Calculated properties

An O atom (neighbours Ga at 1.83 Å (which has 5 O), Zn at 1.94 Å (4 O), Zn at 2.04 Å (5 O); 2.35 Å from the defect) at an O vacancy holding two H (charge +1; as two H on metals; the missing O was bonded to 3 Ga and 1 Zn; nearest metals Ga at 1.8 Å, Ga at 2.0 Å, Ga at 2.4 Å, Zn at 2.5 Å and Ga at 3.5 Å) in amorphous In-Ga-Zn-O (In:Ga:Zn = 1:4:1) was studied in LAK on r2SCAN geometries (remark: a learned potential made the glass; the structure isn't a minimum in HSE06; this form is never the stable one in HSE06), where its ¹⁷O isotropic hfcc equals -32.9 MHz, its smallest-magnitude principal value of the ¹⁷O hyperfine tensor equals -20.0 MHz, its ¹⁷O hyperfine tensor eigenvalue of second-largest magnitude equals -20.2 MHz and its ¹⁷O hyperfine principal value (largest in magnitude) equals -58.6 MHz.
Within LAK on r2SCAN geometries, an O atom (neighbours Ga at 1.83 Å (which has 4 O), Zn at 1.95 Å (4 O), In at 2.10 Å (6 O); H at 2.20 Å; 2.2 Å from the defect) at interstitial H (charge 0; as H on metal; nearest metals Zn at 1.8 Å, Zn at 1.9 Å, Zn at 2.6 Å, Ga at 2.6 Å and Zn at 3.0 Å) in amorphous In-Ga-Zn-O (In:Ga:Zn = 2:1:3) (remark: a learned potential made the glass; the structure isn't a minimum in HSE06; this form is never the stable one in HSE06) is found to have a ¹⁷O isotropic hfcc of -30.4 MHz, a smallest-magnitude principal value of the ¹⁷O hyperfine tensor of -12.5 MHz, a ¹⁷O hyperfine tensor eigenvalue of second-largest magnitude of -12.7 MHz and a ¹⁷O hyperfine principal value (largest in magnitude) of -66.0 MHz.
Within HSE06 on r2SCAN geometries, an O atom (neighbours Ga at 1.85 Å (which has 4 O), Ga at 1.85 Å (3 O), Zn at 2.04 Å (4 O); 2.52 Å from the defect) at an O vacancy (charge +1; the missing O was bonded to 2 Ga and 2 Zn; nearest metals Ga at 1.7 Å, Zn at 2.0 Å, Ga at 2.5 Å, Zn at 2.7 Å and Zn at 2.9 Å) in amorphous ternary oxide containing gallium and zinc in a mole ratio of 1 to 1 (remark: not checked against measurements; a learned potential made the glass; this form is never the stable one in HSE06) is found to have a ¹⁷O isotropic hfcc of -86.0 MHz, a smallest-magnitude principal value of the ¹⁷O hyperfine tensor of -74.0 MHz, a ¹⁷O hyperfine tensor eigenvalue of second-largest magnitude of -74.0 MHz and a ¹⁷O hyperfine principal value (largest in magnitude) of -109 MHz.
An O atom (neighbours Ga at 1.85 Å (which has 4 O), Ga at 1.88 Å (5 O), Ga at 2.12 Å (6 O); 2.18 Å from the defect) at an O vacancy (charge +1; the missing O was bonded to 4 Ga; nearest metals Ga at 1.7 Å, Ga at 2.1 Å, Ga at 2.2 Å, Ga at 2.3 Å and Ga at 3.3 Å) in Ga2O3 (amorphous) was studied in LAK on r2SCAN geometries (remark: not checked against measurements; a learned potential made the glass; this form is never the stable one in HSE06), where its ¹⁷O isotropic hfcc equals -74.6 MHz, its smallest-magnitude principal value of the ¹⁷O hyperfine tensor equals -62.2 MHz, its ¹⁷O hyperfine tensor eigenvalue of second-largest magnitude equals -62.9 MHz and its ¹⁷O hyperfine principal value (largest in magnitude) equals -98.6 MHz.
An O atom (neighbours Zn at 1.90 Å (which has 3 O), Zn at 1.96 Å (4 O), In at 2.06 Å (3 O); 4.19 Å from the defect) at an O vacancy holding one H (charge 0; as H on metal; the missing O was bonded to 2 In and 1 Zn; nearest metals Zn at 1.7 Å, In at 2.3 Å, In at 2.4 Å, Ga at 3.2 Å and Ga at 3.7 Å) in low-density amorphous InGaZnO4 (4.75 g/cm³) was studied in HSE06 on r2SCAN geometries (remark: not checked against measurements; a learned potential made the glass; this form is never the stable one in HSE06), where its ¹⁷O isotropic hfcc equals -79.0 MHz, its smallest-magnitude principal value of the ¹⁷O hyperfine tensor equals -61.0 MHz, its ¹⁷O hyperfine tensor eigenvalue of second-largest magnitude equals -62.0 MHz and its ¹⁷O hyperfine principal value (largest in magnitude) equals -115 MHz.
Within LAK on r2SCAN geometries, an O atom (neighbours Ga at 1.88 Å (which has 3 O), Zn at 2.00 Å (4 O), Zn at 2.07 Å (5 O), Zn at 2.16 Å (4 O); 3.02 Å from the defect) at an O vacancy (charge +1; the missing O was bonded to 2 Ga and 1 Zn; nearest metals Ga at 1.7 Å, Ga at 1.8 Å, Zn at 2.6 Å, Zn at 3.2 Å and Ga at 3.3 Å) in amorphous In-Ga-Zn oxide (In:Ga:Zn = 1:3:6) (remark: not checked against measurements; a learned potential made the glass; this form is never the stable one in HSE06) is found to have a ¹⁷O isotropic hfcc of -25.6 MHz, a smallest-magnitude principal value of the ¹⁷O hyperfine tensor of -13.9 MHz, a ¹⁷O hyperfine tensor eigenvalue of second-largest magnitude of -14.4 MHz and a ¹⁷O hyperfine principal value (largest in magnitude) of -48.5 MHz.
An O atom (neighbours Zn at 1.93 Å (which has 4 O), Zn at 1.96 Å (4 O), Zn at 1.98 Å (4 O), Zn at 2.07 Å (4 O); 2.62 Å from the defect) at interstitial H (charge 0; as H on metal; nearest metals Zn at 1.7 Å, Zn at 1.8 Å, Zn at 2.1 Å, Zn at 3.0 Å and Zn at 3.1 Å) in amorphous ternary oxide containing indium and zinc in a mole ratio of 1 to 5 was studied in HSE06 on r2SCAN geometries (remark: a learned potential made the glass; the structure isn't a minimum in HSE06; this form is never the stable one in HSE06), where its ¹⁷O isotropic hfcc equals -14.3 MHz, its smallest-magnitude principal value of the ¹⁷O hyperfine tensor equals 2.8 MHz, its ¹⁷O hyperfine tensor eigenvalue of second-largest magnitude equals 3.1 MHz and its ¹⁷O hyperfine principal value (largest in magnitude) equals -48.7 MHz.
Within DFT-r2SCAN, an O atom (neighbours Zn at 1.93 Å (which has 4 O), Zn at 1.95 Å (4 O), Zn at 1.95 Å (4 O), Zn at 2.31 Å (5 O); 2.36 Å from the defect) with the most spin in its sphere at interstitial H (charge 0; as H on metal; nearest metals Zn at 1.8 Å, Zn at 2.0 Å, In at 2.4 Å, Zn at 2.6 Å and In at 3.0 Å) in amorphous In-Ga-Zn-O (In:Ga:Zn = 1:1:4) (remark: a learned potential made the glass; the structure isn't a minimum in HSE06; this form is never the stable one in HSE06) is found to have a ¹⁷O isotropic hfcc of -36.0 MHz, a smallest-magnitude principal value of the ¹⁷O hyperfine tensor of 1.0 MHz, a ¹⁷O hyperfine tensor eigenvalue of second-largest magnitude of 1.0 MHz and a ¹⁷O hyperfine principal value (largest in magnitude) of -109 MHz.
Within DFT-r2SCAN, an O atom (neighbours Zn at 1.93 Å (which has 4 O), In at 2.10 Å (5 O), In at 2.20 Å (6 O); 2.71 Å from the defect) at an O vacancy (charge +1; the missing O was bonded to 1 In, 1 Ga and 1 Zn; nearest metals In at 2.3 Å, Zn at 2.3 Å, Ga at 2.6 Å, Zn at 3.2 Å and Ga at 3.6 Å) in amorphous In-Ga-Zn oxide (In:Ga:Zn = 1:3:2) (remark: not checked against measurements; a learned potential made the glass; it may ionize in a larger cell; this form is never the stable one in HSE06) is found to have a ¹⁷O isotropic hfcc of -60.0 MHz, a smallest-magnitude principal value of the ¹⁷O hyperfine tensor of -49.4 MHz, a ¹⁷O hyperfine tensor eigenvalue of second-largest magnitude of -49.8 MHz and a ¹⁷O hyperfine principal value (largest in magnitude) of -80.8 MHz.
Within LAK on r2SCAN geometries, an O atom (neighbours Ga at 1.85 Å (which has 4 O), Zn at 2.05 Å (4 O), Zn at 2.07 Å (5 O), In at 2.23 Å (6 O); 2.41 Å from the defect) at interstitial H (charge 0; as H on metal; nearest metals Zn at 1.7 Å, Ga at 2.0 Å, Zn at 2.3 Å, Ga at 2.5 Å and Ga at 3.4 Å) in amorphous In-Ga-Zn oxide (In:Ga:Zn = 1:1:2) (remark: a learned potential made the glass; the structure isn't a minimum in HSE06; this form is never the stable one in HSE06) is found to have a ¹⁷O isotropic hfcc of -35.7 MHz, a smallest-magnitude principal value of the ¹⁷O hyperfine tensor of -20.0 MHz, a ¹⁷O hyperfine tensor eigenvalue of second-largest magnitude of -20.4 MHz and a ¹⁷O hyperfine principal value (largest in magnitude) of -66.5 MHz.
An O atom (neighbours Ga at 1.83 Å (which has 4 O), Ga at 1.84 Å (3 O), Zn at 1.96 Å (4 O); 2.39 Å from the defect) at an O vacancy (charge +1; the missing O was bonded to 2 In and 1 Ga; nearest metals Ga at 1.6 Å, In at 2.5 Å, In at 2.6 Å, Zn at 2.9 Å and Ga at 2.9 Å) in amorphous In-Ga-Zn-O (In:Ga:Zn = 2:3:1) was studied in DFT-r2SCAN (remark: not checked against measurements; a learned potential made the glass; this form is never the stable one in HSE06), where its ¹⁷O isotropic hfcc equals -89.0 MHz, its smallest-magnitude principal value of the ¹⁷O hyperfine tensor equals -79.0 MHz, its ¹⁷O hyperfine tensor eigenvalue of second-largest magnitude equals -80.0 MHz and its ¹⁷O hyperfine principal value (largest in magnitude) equals -106 MHz.
An O atom (neighbours Zn at 2.01 Å (which has 4 O), In at 2.15 Å (5 O), Zn at 2.22 Å (4 O), In at 2.22 Å (4 O); 3.47 Å from the defect) at an O vacancy (charge +1; the missing O was bonded to 4 In; nearest metals In at 2.1 Å, In at 2.2 Å, In at 2.5 Å, In at 2.6 Å and In at 3.6 Å) in amorphous In-Ga-Zn oxide (In:Ga:Zn = 3:1:1) was studied in DFT-r2SCAN (remark: not checked against measurements; a learned potential made the glass; the structure isn't a minimum in HSE06; this form is never the stable one in HSE06), where its ¹⁷O isotropic hfcc equals -78.0 MHz, its smallest-magnitude principal value of the ¹⁷O hyperfine tensor equals -60.0 MHz, its ¹⁷O hyperfine tensor eigenvalue of second-largest magnitude equals -60.0 MHz and its ¹⁷O hyperfine principal value (largest in magnitude) equals -113 MHz.
Within DFT-r2SCAN, an O atom (neighbours Ga at 1.89 Å (which has 4 O), In at 2.08 Å (5 O), In at 2.21 Å (6 O); H at 1.86 Å; 1.86 Å from the defect) at interstitial H (charge 0; as H on metal; nearest metals In at 2.0 Å, In at 2.2 Å, Ga at 2.3 Å, In at 2.5 Å and In at 3.3 Å) in amorphous In-Ga-Zn-O (In:Ga:Zn = 4:2:3) (remark: a learned potential made the glass; this form is never the stable one in HSE06) is found to have a ¹⁷O isotropic hfcc of -74.0 MHz, a smallest-magnitude principal value of the ¹⁷O hyperfine tensor of -39.0 MHz, a ¹⁷O hyperfine tensor eigenvalue of second-largest magnitude of -39.0 MHz and a ¹⁷O hyperfine principal value (largest in magnitude) of -142 MHz.
Within LAK on r2SCAN geometries, an O atom (neighbours Ga at 1.92 Å (which has 5 O), In at 2.11 Å (6 O), In at 2.14 Å (6 O), In at 2.63 Å (6 O); 2.02 Å from the defect) at an O vacancy (charge +1; the missing O was bonded to 3 In and 1 Ga; nearest metals Ga at 1.7 Å, In at 1.9 Å, In at 2.4 Å, In at 3.2 Å and Ga at 3.4 Å) in amorphous ternary oxide containing indium and gallium in a mole ratio of 3 to 1 (remark: not checked against measurements; a learned potential made the glass; it may ionize in a larger cell; this form is never the stable one in HSE06) is found to have a ¹⁷O isotropic hfcc of -47.6 MHz, a smallest-magnitude principal value of the ¹⁷O hyperfine tensor of -40.2 MHz, a ¹⁷O hyperfine tensor eigenvalue of second-largest magnitude of -40.5 MHz and a ¹⁷O hyperfine principal value (largest in magnitude) of -62.1 MHz.
Within HSE06 on r2SCAN geometries, an O atom (neighbours Zn at 2.03 Å (which has 4 O), In at 2.14 Å (5 O), In at 2.15 Å (6 O), In at 2.26 Å (4 O); 3.28 Å from the defect) at an O vacancy holding one H (charge 0; as H on metal; the missing O was bonded to 2 In, 1 Ga and 1 Zn; nearest metals In at 1.7 Å, Zn at 1.9 Å, Ga at 2.5 Å, In at 2.7 Å and Zn at 3.9 Å) in amorphous In-Ga-Zn-O (In:Ga:Zn = 1:2:1) (remark: not checked against measurements; a learned potential made the glass; this form is never the stable one in HSE06) is found to have a ¹⁷O isotropic hfcc of -58.8 MHz, a smallest-magnitude principal value of the ¹⁷O hyperfine tensor of -48.5 MHz, a ¹⁷O hyperfine tensor eigenvalue of second-largest magnitude of -48.6 MHz and a ¹⁷O hyperfine principal value (largest in magnitude) of -79.1 MHz.
An O atom (neighbours In at 2.14 Å (which has 6 O), Zn at 2.15 Å (5 O), In at 2.17 Å (6 O), In at 2.18 Å (4 O); 2.97 Å from the defect) at an O vacancy holding one H (charge 0; as H on metal; the missing O was bonded to 4 In; nearest metals In at 1.9 Å, In at 2.3 Å, Zn at 2.6 Å, In at 2.8 Å and In at 2.9 Å) in amorphous In-Ga-Zn oxide (In:Ga:Zn = 10:1:1) was studied in LAK on r2SCAN geometries (remark: not checked against measurements; a learned potential made the glass; it may ionize in a larger cell; this form is never the stable one in HSE06), where its ¹⁷O isotropic hfcc equals -46.6 MHz, its smallest-magnitude principal value of the ¹⁷O hyperfine tensor equals -35.3 MHz, its ¹⁷O hyperfine tensor eigenvalue of second-largest magnitude equals -35.6 MHz and its ¹⁷O hyperfine principal value (largest in magnitude) equals -68.7 MHz.
An O atom (neighbours Ga at 1.84 Å (which has 3 O), Ga at 1.85 Å (4 O), In at 2.23 Å (5 O); 2.95 Å from the defect) at an O vacancy (charge +1; the missing O was bonded to 1 In and 2 Ga; nearest metals Ga at 1.8 Å, Ga at 2.1 Å, In at 2.3 Å, In at 3.1 Å and In at 3.5 Å) in amorphous ternary oxide containing indium and gallium in a mole ratio of 2 to 1 was studied in HSE06 on r2SCAN geometries (remark: not checked against measurements; a learned potential made the glass; it may ionize in a larger cell; this form is never the stable one in HSE06), where its ¹⁷O isotropic hfcc equals -48.8 MHz, its smallest-magnitude principal value of the ¹⁷O hyperfine tensor equals -39.8 MHz, its ¹⁷O hyperfine tensor eigenvalue of second-largest magnitude equals -40.0 MHz and its ¹⁷O hyperfine principal value (largest in magnitude) equals -66.5 MHz.
Within HSE06 on r2SCAN geometries, an O atom (neighbours Ga at 1.84 Å (which has 4 O), Zn at 1.93 Å (4 O), In at 2.10 Å (3 O); 3.16 Å from the defect) at an O vacancy holding two H (charge +1; as one H on metal and a hydroxyl; the missing O was bonded to 2 In and 1 Ga; nearest metals Ga at 1.9 Å, In at 2.4 Å, In at 2.5 Å, Zn at 3.2 Å and Zn at 3.7 Å) in amorphous In-Ga-Zn-O (In:Ga:Zn = 5:1:6) (remark: not checked against measurements; a learned potential made the glass; this form is never the stable one in HSE06) is found to have a ¹⁷O isotropic hfcc of -81.0 MHz, a smallest-magnitude principal value of the ¹⁷O hyperfine tensor of -71.0 MHz, a ¹⁷O hyperfine tensor eigenvalue of second-largest magnitude of -71.0 MHz and a ¹⁷O hyperfine principal value (largest in magnitude) of -100 MHz.
Within LAK on r2SCAN geometries, an O atom (neighbours Ga at 1.79 Å (which has 3 O), Zn at 1.91 Å (4 O), Zn at 2.07 Å (4 O); 1.72 Å from the defect) at an O vacancy holding one H (charge 0; as H on metal; the missing O was bonded to 2 Ga and 1 Zn; nearest metals Zn at 1.6 Å, Ga at 1.9 Å, Ga at 2.2 Å, Zn at 3.3 Å and Zn at 3.6 Å) in amorphous Ga-Zn oxide (Ga:Zn = 2:1) (remark: not checked against measurements; a learned potential made the glass; this form is never the stable one in HSE06) is found to have a ¹⁷O isotropic hfcc of -34.9 MHz, a smallest-magnitude principal value of the ¹⁷O hyperfine tensor of -15.9 MHz, a ¹⁷O hyperfine tensor eigenvalue of second-largest magnitude of -16.7 MHz and a ¹⁷O hyperfine principal value (largest in magnitude) of -72.2 MHz.
An O atom (neighbours Ga at 1.90 Å (which has 4 O), Ga at 1.90 Å (3 O), Ga at 2.01 Å (5 O); 2.61 Å from the defect) at an O vacancy (charge +1; the missing O was bonded to 1 Ga and 2 Zn; nearest metals Ga at 1.9 Å, Zn at 2.3 Å, Zn at 2.5 Å, Ga at 3.3 Å and Ga at 3.5 Å) in amorphous Ga-Zn oxide (Ga:Zn = 5:1) was studied in DFT-r2SCAN (remark: not checked against measurements; a learned potential made the glass; this form is never the stable one in HSE06), where its ¹⁷O isotropic hfcc equals -72.3 MHz, its smallest-magnitude principal value of the ¹⁷O hyperfine tensor equals -60.1 MHz, its ¹⁷O hyperfine tensor eigenvalue of second-largest magnitude equals -60.5 MHz and its ¹⁷O hyperfine principal value (largest in magnitude) equals -96.3 MHz.
An O atom (neighbours Zn at 1.98 Å (which has 4 O), Zn at 1.99 Å (4 O), In at 2.12 Å (5 O), In at 2.20 Å (4 O); 2.84 Å from the defect) at an O vacancy (charge +1; the missing O was bonded to 4 In; nearest metals In at 1.9 Å, In at 2.2 Å, In at 2.3 Å, In at 2.4 Å and Ga at 3.4 Å) in amorphous In-Ga-Zn-O (In:Ga:Zn = 3:1:2) was studied in HSE06 on r2SCAN geometries (remark: not checked against measurements; a learned potential made the glass; it may ionize in a larger cell), where its ¹⁷O isotropic hfcc equals -98.0 MHz, its smallest-magnitude principal value of the ¹⁷O hyperfine tensor equals -80.0 MHz, its ¹⁷O hyperfine tensor eigenvalue of second-largest magnitude equals -81.0 MHz and its ¹⁷O hyperfine principal value (largest in magnitude) equals -133 MHz.
Within HSE06 on r2SCAN geometries, an O atom (neighbours Ga at 1.87 Å (which has 4 O), Ga at 2.00 Å (4 O), In at 2.32 Å (6 O), In at 2.39 Å (5 O); 2.94 Å from the defect) at an O vacancy (charge +1; the missing O was bonded to 1 In and 2 Ga; nearest metals In at 2.0 Å, Ga at 2.0 Å, Ga at 3.1 Å, Ga at 3.1 Å and Ga at 3.5 Å) in amorphous In-Ga oxide (In:Ga = 1:5) (remark: not checked against measurements; a learned potential made the glass; this form is never the stable one in HSE06) is found to have a ¹⁷O isotropic hfcc of -100 MHz, a smallest-magnitude principal value of the ¹⁷O hyperfine tensor of -88.0 MHz, a ¹⁷O hyperfine tensor eigenvalue of second-largest magnitude of -89.0 MHz and a ¹⁷O hyperfine principal value (largest in magnitude) of -123 MHz.
An O atom (neighbours Zn at 1.85 Å (which has 3 O), Zn at 1.89 Å (4 O), Zn at 1.89 Å (4 O); 3.14 Å from the defect) at interstitial H (charge 0; as H on metal; nearest metals Zn at 1.7 Å, Zn at 1.8 Å, Zn at 3.1 Å, Zn at 3.3 Å and Ga at 3.3 Å) in amorphous ternary oxide containing gallium and zinc in a mole ratio of 1 to 5 was studied in DFT-r2SCAN (remark: a learned potential made the glass; the structure isn't a minimum in HSE06; this form is never the stable one in HSE06), where its ¹⁷O isotropic hfcc equals -11.4 MHz, its smallest-magnitude principal value of the ¹⁷O hyperfine tensor equals 1.4 MHz, its ¹⁷O hyperfine tensor eigenvalue of second-largest magnitude equals 1.8 MHz and its ¹⁷O hyperfine principal value (largest in magnitude) equals -37.4 MHz.
Within LAK on r2SCAN geometries, an O atom (neighbours Ga at 1.79 Å (which has 4 O), In at 2.10 Å (5 O), In at 2.10 Å (5 O); 2.12 Å from the defect) at an O vacancy (charge +1; the missing O was bonded to 2 In, 1 Ga and 1 Zn; nearest metals Zn at 1.9 Å, In at 2.2 Å, Ga at 2.4 Å, In at 2.6 Å and Zn at 3.1 Å) in amorphous In-Ga-Zn-O (In:Ga:Zn = 2:1:2) (remark: not checked against measurements; a learned potential made the glass; it may ionize in a larger cell; this form is never the stable one in HSE06) is found to have a ¹⁷O isotropic hfcc of -48.8 MHz, a smallest-magnitude principal value of the ¹⁷O hyperfine tensor of -42.1 MHz, a ¹⁷O hyperfine tensor eigenvalue of second-largest magnitude of -42.4 MHz and a ¹⁷O hyperfine principal value (largest in magnitude) of -61.9 MHz.
An O atom (neighbours Ga at 1.85 Å (which has 4 O), Ga at 1.88 Å (4 O), In at 2.09 Å (5 O); 2.36 Å from the defect) at interstitial H (charge 0; as H on metal; nearest metals Ga at 2.0 Å, Ga at 2.7 Å, Ga at 2.8 Å, Ga at 3.0 Å and Ga at 3.1 Å) in amorphous In-Ga oxide (In:Ga = 1:2) was studied in LAK on r2SCAN geometries (remark: a learned potential made the glass; this form is never the stable one in HSE06), where its ¹⁷O isotropic hfcc equals -41.1 MHz, its smallest-magnitude principal value of the ¹⁷O hyperfine tensor equals -32.4 MHz, its ¹⁷O hyperfine tensor eigenvalue of second-largest magnitude equals -32.9 MHz and its ¹⁷O hyperfine principal value (largest in magnitude) equals -58.1 MHz.